1. m-phase ZrO₂ (P21/c) containing scandium at 3.12% and tantalum at 3.12% of all cations, cell and ions relaxed to zero stress, single Zr₃₀ScTaO₆₄ SQS cell: r2SCAN+rVV10 (remark: not checked against measurements) energy relative to the polar orthorhombic Pca2_1 phase -35.2 meV per formula unit